Calculated properties

compound; symmetry; case; theory; remark; result
CuPt-type In0.5Ga0.5P; -; -; PET-OMat-S+D3(BJ) (machine-learned potential); -; volume 22.9 Å³ per atom
CsAlF4; #123; cell parameters taken from RbAlF4; BEEF-vdW; without LO-TO splitting; highest Γ-point phonon frequency 676 cm^-1